{"compound": "rhombohedral LaAuO2", "space_group": "#166", "system": "ε_biax = +1.5% in the (0001) plane", "method": "DFT-LDA", "strain energy [meV/atom]": 3.867, "avg. in-plane stress (+ = tension) [GPa]": 2.405}
{"compound": "rhombohedral BaCaF2", "space_group": "#166", "system": "uniaxial [11-20] strain of -0.8%", "method": "CAM-B3LYP", "strain energy [meV/atom]": 0.431, "uniaxial stress σ (positive in tension) [GPa]": -0.378}
{"compound": "rhombohedral MgHg2ZnSe4", "space_group": "#160", "system": "uniaxial [0001] strain of +1.6%", "method": "SevenNet-0 (machine-learned potential)", "strain energy [meV/atom]": 1.246, "uniaxial stress σ (positive in tension) [GPa]": 0.900}
{"compound": "NiAs-type MgSe", "system": "(0001) biaxial strain, ε∥ = +1.5%, ε⊥ = 0", "method": "r2SCAN meta-GGA", "strain energy [meV/atom]": 4.632, "avg. in-plane stress (+ = tension) [GPa]": 2.387}
{"compound": "monoclinic CsKAg2O4", "space_group": "#5", "system": "ε_biax = -2% in the (001) plane", "method": "SevenNet-l3i5 (machine-learned potential)", "strain energy [meV/atom]": 2.641, "avg. in-plane stress (+ = tension) [GPa]": -0.938}
{"compound": "CoNi3Ga4Ge4", "space_group": "I-42m", "system": "-1.2% uniaxial strain along [110]", "method": "PET-OMat-S (machine-learned potential)", "strain energy [meV/atom]": 0.877, "uniaxial stress σ (positive in tension) [GPa]": -1.572}
{"compound": "MgZn2O3", "space_group": "I4/mmm", "system": "+2.25% biaxial strain in the (001) plane", "method": "r2SCAN meta-GGA", "strain energy [meV/atom]": 7.280, "avg. in-plane stress (+ = tension) [GPa]": 5.137}
{"compound": "tetragonal SrLa2S2F4", "space_group": "#139", "system": "ε_biax = -0.5% in the (001) plane", "method": "DFT (PBEsol)", "strain energy [meV/atom]": 0.428, "avg. in-plane stress (+ = tension) [GPa]": -0.785}
{"compound": "hexagonal Hf2N2Se", "space_group": "#194", "system": "ε_biax = +0.75% in the (0001) plane", "method": "DFT (PBEsol)", "strain energy [meV/atom]": 1.806, "avg. in-plane stress (+ = tension) [GPa]": 2.601}
{"compound": "monoclinic K2Li2PtO4", "space_group": "#12", "system": "uniaxial [001] strain of +0.5%", "method": "DFT (PBEsol)", "strain energy [meV/atom]": 0.082, "uniaxial stress σ (positive in tension) [GPa]": 0.441}
{"compound": "tetragonal B3As2Sb", "space_group": "#119", "system": "ε_biax = +2% in the (001) plane", "method": "PET-OMAD-S (machine-learned potential)", "strain energy [meV/atom]": 8.400, "avg. in-plane stress (+ = tension) [GPa]": 4.357}
{"compound": "AlInWO6", "space_group": "P312", "system": "+2% biaxial strain in the (10-10) plane", "method": "PET-OMat-S (machine-learned potential)", "strain energy [meV/atom]": 9.772, "avg. in-plane stress (+ = tension) [GPa]": 7.045}
{"compound": "orthorhombic Zn6SeSTe4", "space_group": "#23", "system": "ε_biax = -1.6% in the (010) plane", "method": "DFT (PBEsol)", "strain energy [meV/atom]": 4.063, "avg. in-plane stress (+ = tension) [GPa]": -1.809}
{"compound": "tetragonal VCo3Al2", "space_group": "#123", "system": "uniaxial [001] strain of +1.2%", "method": "HISS", "remark": "doubtful", "strain energy [meV/atom]": 0.077, "uniaxial stress σ (positive in tension) [GPa]": 0.492}
{"compound": "monoclinic KMgCuS2", "space_group": "#13", "system": "[001], [010] shear strain component = +3%", "method": "r2SCAN meta-GGA", "strain energy [meV/atom]": 1.101, "τ [GPa]": 0.498}
{"compound": "trigonal InAl5AsSb5", "space_group": "#156", "system": "ε_biax = -1.5% in the (11-20) plane", "method": "TM", "strain energy [meV/atom]": 4.498, "avg. in-plane stress (+ = tension) [GPa]": -1.675}
{"compound": "beta-SrCN2", "system": "[11-20], [0001] shear strain component = +1.8%", "method": "r2SCAN meta-GGA", "strain energy [meV/atom]": 0.077, "τ [GPa]": 0.067}
{"compound": "trigonal GeSi10C", "space_group": "#156", "system": "ε_biax = -0.75% in the (11-20) plane", "method": "r2SCAN+rVV10", "strain energy [meV/atom]": 1.344, "avg. in-plane stress (+ = tension) [GPa]": -1.657}
{"compound": "tetragonal CaSnS2", "space_group": "#123", "system": "ε_biax = +3% in the (001) plane", "method": "r2SCAN meta-GGA", "strain energy [meV/atom]": 18.24, "avg. in-plane stress (+ = tension) [GPa]": 3.764}
{"compound": "Ni3Sn-type Ni3In", "system": "ε_biax = +4.5% in the (11-20) plane", "method": "HSE06 hybrid DFT", "remark": "doubtful", "strain energy [meV/atom]": -25.63, "avg. in-plane stress (+ = tension) [GPa]": 3.979}
{"compound": "wurtzite CdS", "space_group": "P63mc", "system": "+2% uniaxial strain along [0001], other dimensions held", "method": "MACE-MPA-0 (machine-learned potential)", "strain energy [meV/atom]": 2.835, "uniaxial stress σ (positive in tension) [GPa]": 1.715}
{"compound": "zinc-blende SiGe", "space_group": "F-43m", "system": "+1.5% biaxial strain in the (111) plane, other dimensions held", "method": "DFT (PBEsol)", "strain energy [meV/atom]": 5.981, "avg. in-plane stress (+ = tension) [GPa]": 2.914}
{"compound": "Sr2SeH2", "space_group": "I4/mmm", "system": "+2.25% shear strain between [110] and [001]", "method": "DFT (PBEsol)", "strain energy [meV/atom]": 0.562, "τ [GPa]": 0.412}
{"compound": "rhombohedral Sc2CS", "space_group": "#160", "system": "ε_biax = +2% in the (0001) plane", "method": "r2SCAN meta-GGA", "strain energy [meV/atom]": 11.31, "avg. in-plane stress (+ = tension) [GPa]": 5.816}
{"compound": "wurtzite-kesterite Ag2ZnSiS4", "system": "uniaxial ε_[001] = -3%, ε⊥ = 0", "method": "MACE-MPA-0 (machine-learned potential)", "strain energy [meV/atom]": 5.007, "uniaxial stress σ (positive in tension) [GPa]": -2.483}
{"compound": "orthorhombic GeS", "space_group": "Pnma", "system": "-1.6% uniaxial strain along [001]", "method": "DFT-LDA", "remark": "doubtful: it relaxed to a cell whose proportions differ from the given one's by over 8%", "strain energy [meV/atom]": 0.556, "uniaxial stress σ (positive in tension) [GPa]": -0.583}
{"compound": "tetragonal Mg2AgGaSe4", "space_group": "#121", "system": "[100], [001] shear strain component = +3.38%", "method": "DFT-LDA", "strain energy [meV/atom]": 2.195, "τ [GPa]": 0.807}
{"compound": "monoclinic K2CdSnS4", "space_group": "#5", "system": "uniaxial [010] strain of -0.8%", "method": "SevenNet-l3i5 (machine-learned potential)", "strain energy [meV/atom]": 0.054, "uniaxial stress σ (positive in tension) [GPa]": -0.071}
{"compound": "In2GaAlN4", "space_group": "P-42m", "system": "-3% biaxial strain in the (001) plane, other dimensions held", "method": "MS-B86bl", "strain energy [meV/atom]": 28.22, "avg. in-plane stress (+ = tension) [GPa]": -11.46}
{"compound": "K2PtSe2", "space_group": "Immm", "system": "+0.75% shear strain between [100] and [010]", "method": "DFT (PBEsol)", "strain energy [meV/atom]": 0.086, "τ [GPa]": 0.138}
{"compound": "orthorhombic NbVO5", "space_group": "#40", "system": "(001) biaxial strain, ε∥ = +3.6%, ε⊥ = 0", "method": "r2SCAN meta-GGA", "strain energy [meV/atom]": 24.19, "avg. in-plane stress (+ = tension) [GPa]": 5.132}
{"compound": "trigonal GaAl2P3", "space_group": "#156", "system": "ε_biax = -3.6% in the (0001) plane", "method": "GFN1-xTB (tight binding)", "strain energy [meV/atom]": 28.66, "avg. in-plane stress (+ = tension) [GPa]": -6.345}